* a-SnO$_{2}$, reaction Sn-O + H2 → Sn-H + H-O of one molecule with one Sn-O bond, at one 1.93 Å bond picked for a low transition state and for a low product, with the attacked Sn bonded to 5 O, and the leaving O to 2 Sn at an angle of 128° to the bond, at the transition state: r2SCAN+rVV10 (remark: a learned potential made the glass; reducing the cations instead may be far more favourable; the attacked bond doesn't fully break) imaginary frequency ω$_{i}$ of the unstable mode in an otherwise rigid glass 945 cm-1, r(Sn_attacked–O_leaving) 2.00 angstrom, distance between the attacked Sn and the attacking H of the molecule 2.12 angstrom, distance of the transferred hydrogen from the incoming molecule's attacking hydrogen 0.92 angstrom, r(leaving O···transferred H) 1.35 angstrom
* H-free amorphous silicon oxycarbide with 9 at.% C (Si$_{42}$C$_{10}$O$_{64}$ model), reaction Si-O + HBr → Si-Br + H-O of one molecule with one Si-O bond, at the top of the barrier, where Si bonded to 3 O and 1 C is attacked and O bonded to 2 Si (bond angle 125°) leaves, for one 1.68 Å bond chosen for a low TS: r2SCAN+rVV10 (remark: the glass is a bond-switching model) imaginary frequency ω$_{i}$ of the unstable mode in an otherwise rigid glass 45 cm-1, r(Si_attacked–O_leaving) 1.88 angstrom, r(Si_attacked–Br_molecule) 2.99 angstrom, separation between the incoming molecule's Br and the transferred H 1.84 angstrom, r(leaving O···transferred H) 1.08 angstrom